DFT results

Crystal, System, Method, Remark, Result
amorphous Ga-Zn-O with Ga:Zn = 1:2, "Zn atom (bonded to 4 O; 3.65 Å from the defect) at interstitial H (charge -1; as a hydroxyl; nearest metals Zn at 2.4 Å, Zn at 2.4 Å, Zn at 2.4 Å, Zn at 2.7 Å and Ga at 2.9 Å)", HSE06 on r²SCAN geometries, "such values missed their lab check; a learned potential made the glass; it may ionize in a larger cell; metals trap two of the electrons, and in HSE06 such forms are almost never as stable as charge +1; includes a lasting rearrangement of the glass", nuclear quadrupole coupling constant C_Q of ⁶⁷Zn 30.5 MHz
amorphous InGaZnO_x (In/Ga/Zn molar ratio 5/1/6), "Zn atom (bonded to 4 O; 3.48 Å from the defect) at interstitial H (charge -1; as a hydroxyl; nearest metals In at 2.7 Å, Zn at 2.7 Å, Ga at 2.8 Å, Zn at 2.8 Å and Zn at 3.3 Å)", r²SCAN, "such values missed their lab check; a learned potential made the glass; it may ionize in a larger cell; metals trap two of the electrons, and in HSE06 such forms are almost never as stable as charge +1", nuclear quadrupole coupling constant C_Q of ⁶⁷Zn 19.2 MHz; quadrupole asymmetry parameter η 0.51
amorphous InGaZnO_x (In/Ga/Zn molar ratio 2/3/1), "Zn atom (bonded to 4 O at 1.87 to 2.15 Å), non-defective cell, melt-quench realization 8", r²SCAN with semicore states, such values missed their lab check; a learned potential made the glass, nuclear quadrupole coupling constant C_Q of ⁶⁷Zn 34.3 MHz
amorphous Ga-Zn oxide (Ga:Zn = 1:5), "Zn atom (bonded to 4 O; 2.53 Å from the defect) at interstitial H (charge -1; as a hydroxyl; nearest metals Zn at 2.5 Å, Zn at 2.5 Å, Zn at 3.3 Å, Zn at 3.4 Å and Zn at 3.6 Å)", r²SCAN, "such values missed their lab check; a learned potential made the glass; it may ionize in a larger cell; metals trap two of the electrons, and in HSE06 such forms are almost never as stable as charge +1", nuclear quadrupole coupling constant C_Q of ⁶⁷Zn -6.9 MHz; quadrupole asymmetry parameter η 0.69